Computed values

- decomposition of surface-bound C₂H₆ to surface-bound C₂H₅ and hydrogen adatom on Mo(321): optB88-vdW//rev-vdW-DF2 (remark: the same calculation in rev-vdW-DF2 missed its lab check) forward activation barrier from the adsorbed reactant 0.59 eV, saddle-point energy with respect to the gaseous reactant 0.19 eV
- the reaction Ir(C2H4)2(Cp)* → Ir(cyclo[CCHCHCHCH])(C2H4)2* + H* on Ir(211) precovered with 5.5 H per nm², 1.82 nm² cell: RPBE//rev-vdW-DF2 (remark: the reactant is unbound in this method, so this means little) forward activation barrier from the adsorbed reactant 1.00 eV
- decomposition of surface-bound CH₃O to surface-bound HCHO and hydrogen adatom on Ru(101̄1): RPBE//rev-vdW-DF2 forward activation barrier from the adsorbed reactant 0.84 eV
- splitting of Rh(CO)₃* into co-products Rh(CO)₂* and CO* on the (111) face of rhodium: rev-vdW-DF2 (remark: this method missed its lab check) forward activation barrier from the adsorbed reactant 0.25 eV
- CH₂NH₂* → CH₂* + NH₂* on TiSi(210) (Si-term., b < c < a): rev-vdW-DF2 (remark: this method missed its lab check) forward activation barrier from the adsorbed reactant 1.00 eV
- surface reaction Al(CH₃CH(CH₃)O)Cl₂(ads) → AlCl₂(ads) + CH₃CH(CH₃)O(ads) on Al-terminated γ-TiAl(110): RPBE//rev-vdW-DF2 forward activation barrier from the adsorbed reactant 0.89 eV, saddle-point energy with respect to the gaseous reactant -0.59 eV
- the reaction MoO2Cl2* → MoO2Cl* + Cl* on Mo/Si-terminated tetragonal MoSi2(110): rev-vdW-DF2 (remark: this method missed its lab check; it probably has a faster way to split) forward activation barrier from the adsorbed reactant 0.29 eV, saddle-point energy with respect to the gaseous reactant -3.42 eV
- decomposition of surface-bound CH₂CH to C₂H₂* and H* on Ru/Si-terminated CsCl-type RuSi (110): rev-vdW-DF2 (remark: this method missed its lab check) forward activation barrier from the adsorbed reactant 0.84 eV